Calculated properties

1. F6 Ni1 Pd1 (R-3), spins up-up-down-down: LDA magnetic moment per atom 0.00 μB per atom; vs lab value: F6 Ni1 Pd1 (LiSbF6 type, R-3): saturation moment per atom 0.177 μB (4.2 K, magnetization vs 1/H)
2. F6 Li2 Mo1 (P312), -1.5% biaxial strain in the (0001) plane, other dimensions held: PBEsol magnetic moment per atom 0.22 μB per atom